Simulation summary

AgCu5Zn4 [P4/mmm] / PET-OMAD-S (machine-learned potential) / formation energy -0.1 eV/atom
ordered CsK0.25Rb0.75HgTe [P222] / MACE-MPA-0 (machine-learned potential) / formation energy -0.8 eV/atom
ordered W0.8Mo0.2C [P-6m2] / DFT-LDA / formation energy -0.3 eV/atom
Li3AgLu4Te8 [P-3m1] / PET-MAD-S 1.6 (machine-learned potential) / formation energy -1.4 eV/atom
TaSe3 [P21/m], sheet, 1 layer / mBEEF (remark: doubtful: it includes the strain energy of another functional's geometry) / formation energy -0.6 eV/atom
HfTaSe [P4/nmm], sheet, 1 layer / HSE06+D3(BJ) (remark: doubtful: it includes the strain energy of another functional's geometry) / formation energy -0.7 eV/atom
MgAgInS3 [Cm] / DFT-LDA (remark: doubtful: it includes the strain energy of another functional's geometry) / formation energy -0.8 eV/atom
NiAgCu2Al6 [Cm] / PET-OMat-S (machine-learned potential) / formation energy -0.2 eV/atom